First-principles data

Crystal  Symmetry  Theory  Result
CoScCrO4  P4122  r²SCAN  average volume per atom 11.0 Å³ per atom
double half-Heusler Ti2FeNiSb2  I-42d  r²SCAN  ΔH$_f$ -0.58 eV per atom
Al2 Cl7 In1  C2, #5  r²SCAN  D$_{calc}$ 2.26 g cm⁻³; decomposition energy ΔE$_d$ (compound minus competing phases) 18 meV/atom; energy of cohesion 3.51 eV per atom
(0001)-oriented 2H-SnS$_2$ surface  P-3m1, #164  r2SCAN+rVV10  surface formation energy 0.14 J/m²